Computed values

With r2SCAN, we obtain for Cd<sub>2</sub>VO<sub>4</sub> [C2/m, No. 12] (remark: doubtful) a directionally averaged hole effective mass (harmonic mean) of 2.325 m_0.
Calculations on Sr<sub>2</sub>CdI<sub>6</sub> [P-31m, No. 162] with mBEEF yield a directionally averaged hole effective mass (harmonic mean) of 1.006 m_0.
With MGGAC, we obtain for In<sub>5</sub>P<sub>2</sub>As<sub>3</sub> [I-4m2, No. 119] a directionally averaged hole effective mass (harmonic mean) of 0.189 m_0.
With LDA, we obtain for Al4PAsSb2 [I-42m] a directionally averaged hole effective mass (harmonic mean) of 0.224 m_0 and a highest zone-center phonon frequency of the computed cell of 384.9 1/cm.
Calculations on Ag2Ga2SeSTe2 [P1] with mBJ yield a directionally averaged hole effective mass (harmonic mean) of 0.401 m_0.
With r2SCAN, we obtain for MgCd<sub>4</sub>ZnO<sub>6</sub> [Pm, No. 6] a directionally averaged hole effective mass (harmonic mean) of 0.618 m_0, a highest zone-center phonon frequency of the computed cell of 622.0 1/cm and an energy relative to the composition-weighted average of Mg<sub>5</sub>ZnO<sub>6</sub> and Cd<sub>5</sub>ZnO<sub>6</sub> in their P-4m2 forms of 7.985 meV atom⁻¹.
With PBEsol, we obtain for YIn3Cu4O8 [R-3m] (remark: doubtful) a directionally averaged hole effective mass (harmonic mean) of 3.113 m_0.
With LDA, we obtain for Ag<sub>4</sub>Br<sub>3</sub>Cl [Amm2, No. 38] a directionally averaged hole effective mass (harmonic mean) of 0.423 m_0.
With r2SCAN+rVV10, we obtain for HfPb<sub>2</sub>GeO<sub>8</sub> [Pmmm, No. 47] a directionally averaged hole effective mass (harmonic mean) of 2.174 m_0.
Calculations on Sn<sub>2</sub>Bi<sub>2</sub>Te<sub>5</sub> [P-3m1, No. 164] with rSCAN yield a directionally averaged hole effective mass (harmonic mean) of 0.184 m_0.
With r2SCAN, we obtain for K5H3F2 [C2/m] (remark: doubtful) a directionally averaged hole effective mass (harmonic mean) of 1.964 m_0.
With PBEsol, we obtain for Cd<sub>3</sub>Be<sub>3</sub>S<sub>2</sub>Se<sub>4</sub> [P3m1, No. 156] a directionally averaged hole effective mass (harmonic mean) of 0.454 m_0, a shear modulus (VRH average) of 24.51 GPa, a Hill-averaged Young's modulus of 65.04 GPa, a C11 of 85.79 GPa and a C12 of 42.73 GPa.
Calculations on B2NP [P-4m2] (+1.6% biaxial strain in the (001) plane) with GFN1-xTB (tight binding) yield a directionally averaged hole effective mass (harmonic mean) of 0.415 m_0, a strain energy of 6.555 meV atom⁻¹ and a mean biaxial stress (tension positive) of 7.218 GPa.
With rVV10, we obtain for InGeTe3 [P-31m] (remark: doubtful: the gap is so narrow that the bands may be inverted) a directionally averaged hole effective mass (harmonic mean) of 0.426 m_0.
Calculations on Be<sub>4</sub>CdSSe<sub>4</sub> [Imm2, No. 44] with vdW-DF2 yield a directionally averaged hole effective mass (harmonic mean) of 0.432 m_0.
Calculations on CsK<sub>4</sub>ClI<sub>4</sub> [Immm, No. 71] with r2SCAN yield a directionally averaged hole effective mass (harmonic mean) of 1.207 m_0, a highest zone-center phonon frequency of the computed cell of 125.2 1/cm and an energy relative to the composition-weighted average of Cs<sub>5</sub>ClI<sub>4</sub> and K<sub>5</sub>ClI<sub>4</sub> in their Immm forms of 9.995 meV atom⁻¹.
With HSE06, we obtain for Zn<sub>2</sub>Sb<sub>2</sub>O<sub>7</sub> [C2/m, No. 12] (remark: doubtful) a directionally averaged hole effective mass (harmonic mean) of 2.804 m_0.
With AM05, we obtain for LuWN<sub>3</sub> [Pm, No. 6] a directionally averaged hole effective mass (harmonic mean) of 0.355 m_0.
With mBJ, we obtain for Al2BPAs2 [P3m1] a directionally averaged hole effective mass (harmonic mean) of 0.315 m_0.
With mBEEF, we obtain for CuAuC<sub>8</sub>N<sub>6</sub> [Cm, No. 8] (remark: doubtful) a directionally averaged hole effective mass (harmonic mean) of 2.952 m_0.
With optPBE-vdW, we obtain for Zn<sub>2</sub>GaPN<sub>4</sub> [I-4, No. 82] a directionally averaged hole effective mass (harmonic mean) of 1.047 m_0, a shear modulus (VRH average) of 100.6 GPa, a Hill-averaged Young's modulus of 253.2 GPa, a C11 of 265.0 GPa and a C12 of 119.7 GPa.
With mTASK, we obtain for Li<sub>2</sub>InGaS<sub>3</sub>Se [P1, No. 1] a directionally averaged hole effective mass (harmonic mean) of 0.776 m_0.
Calculations on CsHF2 [R-3m] with SCAN+rVV10 (remark: doubtful) yield a directionally averaged hole effective mass (harmonic mean) of 3.521 m_0.
Calculations on CsTlHfF<sub>6</sub> [P312, No. 149] with vdW-DF3-opt2 yield a directionally averaged hole effective mass (harmonic mean) of 4.697 m_0.
Calculations on Sc<sub>4</sub>InYN<sub>6</sub> [C2/m, No. 12] with PBEsol yield a directionally averaged hole effective mass (harmonic mean) of 0.469 m_0, a shear modulus (VRH average) of 132.6 GPa, a Hill-averaged Young's modulus of 324.7 GPa, a ν<sub>VRH</sub> of 0.224 and a longitudinal wave speed c<sub>L</sub> in a polycrystal of 8.292 km/s.
Calculations on Pb<sub>6</sub>S<sub>3</sub>Se<sub>2</sub>Te [P3m1, No. 156] with TASK yield a directionally averaged hole effective mass (harmonic mean) of 0.511 m_0.
With TASK, we obtain for Na<sub>2</sub>InAlSeS<sub>3</sub> [P1, No. 1] (remark: doubtful) a directionally averaged hole effective mass (harmonic mean) of 0.973 m_0.
Calculations on Ba2GaNbO6 [Fm-3m] with HSE06 (remark: doubtful) yield a directionally averaged hole effective mass (harmonic mean) of 1.268 m_0.
Calculations on ScAlN<sub>2</sub> [R3m, No. 160] (pressurized to 8 GPa) with r2SCAN (remark: doubtful) yield a directionally averaged hole effective mass (harmonic mean) of 3.759 m_0.
With PBEsol, we obtain for Mo<sub>4</sub>Sn<sub>3</sub>PbO<sub>16</sub> [R3, No. 146] a directionally averaged hole effective mass (harmonic mean) of 2.668 m_0, a shear modulus (VRH average) of 14.79 GPa, a Hill-averaged Young's modulus of 35.81 GPa, a highest zone-center phonon frequency of the computed cell of 917.9 1/cm, an energy relative to the composition-weighted average of MoSnO<sub>4</sub> and MoPbO<sub>4</sub> in their P213 forms of -0.465 meV atom⁻¹ and a ν<sub>VRH</sub> of 0.210.
Calculations on RbNaZn<sub>2</sub>As<sub>2</sub> [P-3m1, No. 164] with TASK yield a directionally averaged hole effective mass (harmonic mean) of 0.190 m_0.
Calculations on Au<sub>3</sub>TaTe<sub>4</sub> [P-43m, No. 215] with mBJ yield a directionally averaged hole effective mass (harmonic mean) of 0.358 m_0.